non-crystalline SiO2 with an areal fluorine density of 4.1 atoms nm⁻², butanethiol adsorbed, 1.45 nm² periodic slab, gas held at 10 Pa
functional: transition-state theory on optB88-vdW//r²SCAN+rVV10
remark: not checked against measurements; one patch of a glass that a learned potential made; the slab has a lower form
log10 of the equilibrium fractional coverage by the intact molecule at 250 °C, ignoring reactions: -5.5

YAG garnet, Mo on the Y site
functional: DFT (r2SCAN)
shortest Mo–O bond length, q = +3: 2.04 angstrom
Mo dopant offset from the lattice site at q = +3: 0.02 angstrom
shortest Mo–O bond length, q = 0: 2.16 angstrom
Mo dopant offset from the lattice site at q = 0: 0.07 angstrom
shortest Mo–O bond length, q = -1: 2.32 angstrom
Mo dopant offset from the lattice site at q = -1: 0.05 angstrom

Al (aluminum) (Fm-3m, #225), close-packed ledge of type A, with a fourfold microfacet, on (111)-oriented surfaces, unreconstructed monolayer-high step modeled by a (112) vicinal slab with 6.6 Å terraces, at the Al site having 10 neighbors within a radius of 3.41 Å
functional: DFT (PBEsol)
outward relaxation perpendicular to the vicinal surface relative to the bulk-terminated position: 0.12 angstrom
average bond length change relative to bulk: 0.7 %

gas-phase ion-pair formation e⁻ + InMe(OSiMe3) → InMe⁺ + OSiMe3⁻ + e⁻
functional: ωB97M-V//ωB97X-D3(BJ)
remark: not checked against measurements
thermodynamic threshold (T = 0 K): 7.15 eV

InGaZnO4 with an amorphous structure, O atom (neighbours Zn at 1.95 Å (which has 3 O), Zn at 1.98 Å (4 O), In at 2.15 Å (6 O), In at 2.34 Å (6 O); 2.83 Å from the defect) at an O vacancy holding one H (charge 0; as H on metal; the missing O was bonded to 1 In, 1 Ga and 1 Zn; nearest metals In at 1.9 Å, Zn at 2.0 Å, Ga at 2.3 Å, In at 2.8 Å and In at 3.5 Å)
functional: HSE06 on r²SCAN geometries
remark: not checked against measurements; a learned potential made the glass; it may ionize in a larger cell; this form is never the stable one in HSE06
isotropic hyperfine interaction constant of the ¹⁷O nucleus: -52.3 MHz
smallest-magnitude ¹⁷O A-tensor principal component: -42.9 MHz
¹⁷O HFC tensor principal value of intermediate magnitude: -43.0 MHz
principal ¹⁷O hyperfine coupling constant of largest magnitude: -71.1 MHz

Ir (iridium) (Fm-3m, #225), Y solute substituting for Ir at the 60° dislocation with Burgers vector 1/2⟨110⟩, Burgers vector b = 1/2⟨110⟩, ξ = ⟨110⟩, glide on (111), linear defect density of 1 per 8.1 Å
functional: DFT (PBEsol)
remark: the same calculation in r2SCAN missed its lab check in other metals
binding energy to the dislocation (positive = attractive): 1.81 eV

water attack on Si(OH)3-OH with Si–O bond rupture under aqueous conditions, model with 3 extra explicit waters, reacting associatively in pure water
functional: DLPNO-CCSD(T)/CBS//B3LYP-D4 plus ωB97M-V/SMD solvation
remark: this method missed its lab check
Gibbs free energy of association of the separated reactants into the reactant complex at 25 °C: 13.6 kJ/mol
G(first intermediate, adduct) − G(separated reactants) at 25 °C: 60.1 kJ/mol
free energy of intermediate 2 (an adduct) with respect to the isolated reactants at 25 °C: 100.9 kJ/mol
Gibbs energy of the third reaction intermediate (adduct) minus the summed Gibbs energies of the individual reactants at 25 °C: 60.4 kJ/mol
ΔG(isolated reactants → Si–O cleavage TS4) at 25 °C: 63.8 kJ/mol
free energy of the product complex with respect to the isolated reactants at 25 °C: 11.4 kJ/mol

amorphous gallium-zinc oxide (1:2 Ga:Zn), H on metal at an O vacancy holding one H (charge -1; with two electrons trapped on metals)
functional: DFT (r2SCAN)
remark: such values missed their lab check, which had only other elements; a learned potential made the glass; some sites may ionize in a larger cell; some sites include a lasting rearrangement of the glass; most sites are probably less stable than at charge +1
arithmetic mean of the ²H C_Q magnitudes at 5 sites: 0.070 MHz
minimum magnitude of the ²H quadrupolar coupling constant C_Q over 5 sites: 0.050 MHz
max. absolute ²H QCC (C_Q, 5 sites): 0.089 MHz
spread (1 s.d.) in the absolute value of the nuclear quadrupole coupling constant C_Q of ²H among 5 sites: 0.018 MHz

dissociative electron attachment to gas-phase AsH(CF3) producing AsH⁻ and CF3
functional: r²SCAN-D4//ωB97X-D3(BJ)
remark: not checked against measurements
thermodynamic threshold (T = 0 K): 1.34 eV

clean (-111) surface of monoclinic HfO2, ordered monolayer of the phosphonic acid C4H11O3P (R-PO(OH)2 → RPO3H* + H*, R = butyl, H* on a surface anion), 4.58 molecules/nm², 2 per cell
functional: optB88-vdW on rev-vdW-DF2 geometries
remark: not checked against measurements; a proton has passed between the heads, so the equation gives their average form
monolayer formation energy per molecule from the uncoated substrate and the vapor (negative values favorable): -3.23 eV

Si (silicon), In-vacancy complex, spin magnetic moments of 1 and 2 μB in charge states 0 and -1, respectively
functional: hybrid DFT (HSE06)
remark: it has rearranged away from the named sites; the spin is unsure
(0/-1) acceptor level above the valence band: 0.59 eV
(0/-1) acceptor level below the conduction band: 0.55 eV

interstitial H atom close to the interface of amorphous HfO2 with single-layer MoS2, depth of 5.9 Å in amorphous HfO2 from interface 2, 1 O neighbor(s) in charge state +1, 2 Hf neighbor(s) in charge state -1
functional: HISS
remark: one site in one model; one charge is only metastable; not converged with the cell's size; the same calculation in HSE06 missed its lab check
trap energy above the valence band of 1L MoS2, +1/-1 transition: 3.45 eV

reaction Ru(dmbd)(CO)3* → Ru(dmbd)(CO)2* + CO* on Ru(10-11), dmbd: 2,3-dimethylbutadiene
functional: rev-vdW-DF2
remark: this method puts whole depositions too far uphill
surface reaction energy ΔE, each adsorbate in its own cell: -0.62 eV

InAg2Mg (Fm-3m, #225), r²SCAN geometry
functional: r²SCAN+SOC + Boltzmann transport with a constant mean free path
remark: not checked against measurements; the lattice has imaginary phonons at 295 K in one or more functionals
orbital MR (B ⊥ I, Bλ = 100 T nm, three-axis average): 1.1 %
orbital MR (B ⊥ I, Bλ = 1000 T nm, three-axis average): 26 %
longitudinal Lorentz-force magnetoresistance Δρ/ρ0 (three-axis mean, B × mean free path = 100 T nm): 0.54 %
longitudinal Lorentz-force magnetoresistance Δρ/ρ0 (three-axis mean, B × mean free path = 1000 T nm): 17 %

benzaldehyde adsorbed on 4H-SiC(0001), with one OH on each top Si atom, 1.02 intact molecules per nm²
functional: r²SCAN+rVV10
remark: an idealized termination
E_def(surface): 0.03 eV
adsorbate deformation energy: 0.00 eV
adsorbate-slab interaction energy, excluding deformation energies: -0.62 eV
ΔEc,nl on adsorption (nonlocal dispersion term): -0.39 eV

Co2HfSi2 (I4/mmm, #139), r²SCAN geometry
functional: LAK + Boltzmann transport with a constant mean free path
remark: not checked against measurements
orbital MR (B ⊥ I, Bλ = 100 T nm, three-axis average): 0.82 %
orbital MR (B ⊥ I, Bλ = 1000 T nm, three-axis average): 30 %
longitudinal Lorentz-force magnetoresistance Δρ/ρ0 (three-axis mean, B × mean free path = 100 T nm): 0.35 %
longitudinal Lorentz-force magnetoresistance Δρ/ρ0 (three-axis mean, B × mean free path = 1000 T nm): 9.6 %